First-principles data

compound & symmetry & functional & result \\
\hline
Ag2Sn2Sr & I4/mmm & r2SCAN & shortest Ag–Ag bond length 2.70 Å; dNN(Ag–Sn) 2.85 Å; dNN(Sr–Ag) 3.54 Å \\
CaIr2O6 & Pnma & r2SCAN & dNN(Ir–O) 1.93 Å; dNN(Ca–O) 2.36 Å \\
Ca3NSb & Pm-3m & r2SCAN & dNN(Ca–N) 2.42 Å; dNN(Ca–Sb) 3.43 Å \\
AcCaN4Tc & P2_1/m & r2SCAN & dNN(Tc–N) 1.76 Å; dNN(Ca–N) 2.42 Å; dNN(Ac–N) 2.61 Å \\
Ba2Fe4O11Sm2 & Cmmm & r2SCAN+U & dNN(Fe–O) 1.91 Å; dNN(Sm–O) 2.53 Å; dNN(Ba–O) 2.78 Å \\
Ta2VIr & P42/mmc & r2SCAN & shortest V–V bond length 2.48 Å; shortest Ta–Ta bond length 2.52 Å; dNN(Ta–Ir) 2.79 Å \\
BiCe2S6Tl3 & C2/m & r2SCAN+rVV10 & dNN(Bi–S) 2.84 Å; dNN(Ce–S) 2.86 Å; dNN(Tl–S) 3.22 Å \\
Cu7La2Zn3 & P2/m & r2SCAN & shortest Cu–Cu bond length 2.52 Å; dNN(Cu–Zn) 2.55 Å; dNN(La–Cu) 2.97 Å \\
Ba3Br2O5Y2 & I4/mmm & r2SCAN & dNN(Y–O) 2.12 Å; dNN(Ba–O) 2.75 Å; dNN(Y–Br) 3.16 Å \\
Al15Cu2La5Pt3 & I4mm & r2SCAN & dNN(Cu–Al) 2.43 Å; dNN(Pt–Al) 2.47 Å; dNN(La–Al) 3.20 Å \\
As2GaNi8 & C2/m & r2SCAN & dNN(Ni–As) 2.27 Å; dNN(Ni–Ga) 2.45 Å \\
Au12CrMg3 & P4/mmm & r2SCAN & shortest Au–Au bond length 2.89 Å; dNN(Cr–Au) 2.89 Å; dNN(Mg–Au) 2.89 Å \\
BiGeSe5Sr2 & Cmc2_1 & r2SCAN+rVV10 & dNN(Ge–Se) 2.39 Å; dNN(Bi–Se) 2.73 Å; dNN(Sr–Se) 3.16 Å \\
I6In2MnPb & R3 & r2SCAN+U+rVV10 & dNN(Mn–I) 2.89 Å; dNN(Pb–I) 3.17 Å; dNN(In–I) 3.46 Å \\
CuNi2Zr & Pmmn & r2SCAN & dNN(Ni–Cu) 2.48 Å; dNN(Zr–Ni) 2.64 Å \\
GeO3Rb2 & P2_1/c & r2SCAN & dNN(Ge–O) 1.72 Å; dNN(Rb–O) 2.72 Å \\